| Formula | Space group | System | Theory | Remark | Result |
|---|---|---|---|---|---|
| orthorhombic Ca₂CuO₃ (dicalcium cuprate) | Immm, No. 71 | Bi at the Ca position (BiCa), 1 in 10 | AM05 | - | density of states within about 0.4 eV of the Fermi level 0.184 states/eV per atom |
| Cs2SnBrI3 | Immm | neutral Sn vacancy, 35-atom cell | r2SCAN | - | calculated widest gap near the Fermi level 1.803 eV; calculated gap between filled and empty levels 0.000 eV |
| orthorhombic Lu₂Te₃ (lutetium(III) telluride) | Fddd, No. 70 | - | SOGGA | - | calculated smallest direct gap 0.489 eV |
| CuInBrI3 | P1 | Cd substituting for In, 1 in 5 | r2SCAN | - | lattice constant a 6.184 Å; lattice constant b 6.276 Å; lattice constant c 7.252 Å; mean distance from the doped site to its 4 nearest neighbours 2.764 Å; change in volume per atom -1.222 % |
| orthorhombic Mo₃TaTi | Fmm2, No. 42 | - | EAM (force field) | - | bulk modulus 209 GPa |
| rhombohedral InNiO₃ | R3c, No. 161 | (11-20)-oriented surface, 7.8 Å film | r2SCAN | - | largest spin moment on one atom 1.055 μB |
| trigonal LaMgNi₂Si₂ | P-3m1, No. 164 | (11-20)-oriented surface, 4.1 Å film | r2SCAN | - | density of states within about 0.2 eV of the Fermi level 0.750 states/eV per atom |
| trigonal Ge₆Hf₅Mo₅ | P321, No. 150 | Bi at the Ge position (BiGe) (next to 2 Ge, 5 Hf and 4 Mo), 1 in 12 | vdW-DF | doubtful: the average over energy may be far from the value at the Fermi level itself, and can even change the other way | density of states within about 0.4 eV of the Fermi level 0.680 states/eV per atom |